DFT results

K2Ti(IO3)6 (R-3, No. 148) by r2SCAN => absolute value of eQV_zz/h at the titanium nucleus 1.65 MHz, maximum titanium nuclear quadrupole resonance (NQR) frequency 0.355 MHz, electric field gradient (EFG) V_zz at iodine nuclei -57.1 ×10²¹ V/m², I quadrupolar asymmetry parameter η_Q 0.37, absolute value of eQV_zz/h at the iodine nucleus 949 MHz, maximum iodine nuclear quadrupole resonance (NQR) frequency 277 MHz
Rb2KVH6 (Fm-3m, No. 225) by r²SCAN shifted to the HSE06 gap => optical absorption edge at 10 μm⁻¹ (direct transitions only) 5.00 eV, α_dir(589 nm) 0.00 per μm, ideal solar cell efficiency for a 0.5 μm thick absorber with direct absorption only 0.9 %
La2CoRuO8 (P-1, No. 2) by r²SCAN+U => Ru 4d orbital occupancy per atom 5.3, ruthenium 4d band centre (filled states only, valence band top at zero) -5.22 eV, O 2p orbital occupancy per atom 4.7, oxygen 2p band centre (filled states only, valence band top at zero) -2.64 eV
C3BiH9 (P-1, No. 2) by r²SCAN+rVV10 => band gap pressure coefficient -146 meV/GPa, calculated V(dE_g/dV) 1.19 eV, calculated hydrostatic deformation potential of the lowest direct gap (dE/d ln V) 0.87 eV, B 8.1 GPa
Rh2NiSb (Pmmn) by r2SCAN => D(E_F) with spin-orbit interaction 0.71 per eV per atom
LaPt4In (F-43m, No. 216) by r2SCAN => absorptive part of the interband relative permittivity at 3 eV 15, absorptive part of the interband relative permittivity at 5 eV 10
SrCd2MnF8 (I-4, No. 82) by r²SCAN+U => CBM effective mass 0.49 m₀
Sr3Pd2P4 (C2/m, No. 12) by r2SCAN => absorptive part of the interband relative permittivity at 0.5 eV 9.4, absorptive part of the interband relative permittivity at 0.75 eV 11, absorptive part of the interband relative permittivity at 1 eV 10, absorptive part of the interband relative permittivity at 1.25 eV 8.0, absorptive part of the interband relative permittivity at 1.5 eV 7.2, absorptive part of the interband relative permittivity at 2 eV 8.2